First-principles data

formula, case, theory, remark, bulk energy of the parent phase with respect to monoclinic P21/c bulk [meV per cation]
"free-standing (011)-oriented film of polar orthorhombic HfO2 (Pmn21, 8 cation layers thick)", "bare slab, face polarity assigned from the unrelaxed cut, indices in the 3.4 × 5.1 × 3.8 Å basis", r²SCAN on r²SCAN+rVV10 geometries, not checked against measurements, 125.0
a free-standing (101) film of 4 cation layers cut from polar orthorhombic (Pca21) Hf0.5Zr0.5O2, "polar axis c, Hf and Zr in alternate planes, 1×2 cell, with 1 × (O²⁻ added on the positive face and O²⁻ taken off on the negative face) per 74 Å² cell", r²SCAN on r²SCAN+rVV10 geometries, not checked against measurements, 54.6
unsupported (001) nanosheet comprising 6 cationic layers of orthorhombic Pca21-ZrO2, "bulk P ∥ c, 2 NH3/face taken up in a 27 Å² cell, P+ and P− faces as cut", PBEsol on r²SCAN+rVV10 geometries, not checked against measurements, 52.3